| crystal | space group | system | theory | remark | result |
|---|---|---|---|---|---|
| Pb3SnO6 | R3 | - | r2SCAN meta-GGA | - | cell volume per atom 14.5 Å³/atom |
| LiTaWO6 | P-421m | - | r2SCAN meta-GGA | - | average surface energy of the equilibrium crystal shape 0.55 J/m²; largest {hkl} Wulff area fraction 57 %; flatness of the crystal's equilibrium form 2.73; elongation of the Wulff shape 1; sphericity of the equilibrium crystal shape 0.75; energy of formation for a particle 5 nanometres in size -2.610 eV/atom |
| Mg3Pd2Te7 | P-3m1 | - | r2SCAN+rVV10 | - | cell volume per atom 25.3 Å³/atom |
| monoclinic LaTaO4 | - | - | r2SCAN meta-GGA | - | volumetric mass density 7.46 g/cm^3; decomposition energy ΔEd (compound minus competing phases) 96 meV per atom; cohesive energy (E_coh) 7.30 eV/atom |
| Y4Zr3N8 | P4132 | - | r2SCAN meta-GGA | - | cell volume per atom 14.3 Å³/atom |
| Na7O2(PO4) | P213 | - | DFT (PBEsol) | - | modulus of rigidity 23 GPa; Young's modulus E 60 GPa |
| Zn8SeS7 | Pm | P on S's site | r2SCAN+rVV10, against HSE06's band edges | - | dopant acceptor ionization energy EA − EV 0.80 eV; trap depth of the deepest defect level, relative to the nearest band edge 0.80 eV |
| Ra3SnO | P63/mmc | - | HSE06 hybrid DFT | - | ΔEf -1.25 eV/atom |
| Ti2PSe2 | R-3m | - | r2SCAN meta-GGA | - | modulus of rigidity 26 GPa; Young's modulus E 64 GPa |
| Rb5YBi4Te2Se8 | R-3m | - | HSE06 hybrid DFT | - | theoretical bandgap energy 0.67 eV |
| orthorhombic perovskite NdCuO3 | - | - | HSE06 hybrid DFT | 4f levels left out | theoretical minimum direct band gap 2.44 eV |
| Hf5In2H4 | I4/mmm | - | r2SCAN meta-GGA | - | ΔEf -0.32 eV/atom |
| Ta9Au2 | R-3m | - | r2SCAN meta-GGA | - | magnetic moment 0.00 μB per atom |
| BaAc6Sb4Te2Se | I4/mmm | - | r2SCAN+rVV10 | - | ΔEf -1.72 eV/atom |
| Ga5O6 | C2/m | - | a learned potential, on a structure that the potential relaxed and DFT didn't | - | V_MLIP (MLIP-relaxed geometry, not DFT-relaxed) 12.24 Å³/atom; MLFF formation energy E_form of the MLFF-optimised structure without DFT re-optimisation -1.949 eV/atom; ΔE_MLIP vs. competing phases (MLIP-relaxed, not DFT-relaxed) 126 meV per atom |
| BaIr2B2 | I4/mmm | (001) surface, alternative slab cut | r2SCAN+rVV10 | - | specific surface energy 1.32 J/m² |